r²SCAN gives hexagonal Lu3In (P6_3/mmc, #194) a B0 of 58 GPa.